Computed values

Crystal, System, Functional, Remark, Result
F–Si(100)(2×1) with one Si–F bond per dimer atom, "surface Si atom (bonded to F and Si, and to O and Ru of the adsorbate; 0.8 Å below the adsorbate-free surface's top heavy atom) beside reacted RuO4 (split into O2Ru (on Si) and 2 × O (on Si)), adsorbed at a surface density of 0.85 × 10¹⁴ per cm²", r2SCAN ΔSCF on r2SCAN+rVV10 geometries, "its lab check passed, but had no case like this; other products may be lower", BE(Si 2p3/2) relative to E_vac of the surface prior to adsorption (single-line experimental calibration) 107.56 eV; Si 2p3/2 binding energy shift relative to the substrate peak 2.01 eV; Si 2p3/2 BE shift from the substrate line (initial-state part only) 1.24 eV; final-state term of ΔEB(Si 2p3/2) relative to the substrate peak 0.77 eV
β-Si₃N₄(0001) slab terminated by 6.0 NH₂ and 6.0 NH per square nanometer of surface, "Si atom (in Cl4H3N2Si2; bonded to N, Cl and Si, and to N of the surface) of the adsorbed product of the step N-Si(SiCl3)Cl2* + N2H4 → N-Si(SiCl3)Cl(NHNH2)* + HCl (earlier: Si2Cl6 binds at N-H and loses Cl as HCl; SiCl3 = trichlorosilyl), adsorbed at a surface density of 0.67 × 10¹⁴ per cm²", HSE06 ΔSCF on r2SCAN+rVV10 geometries, "its lab check passed, but had no case like this; the product may have lower forms", BE(Si 2p3/2) relative to E_vac of the surface prior to adsorption (single-line experimental calibration) 106.09 eV; Si 2p3/2 binding energy shift relative to the substrate peak 1.41 eV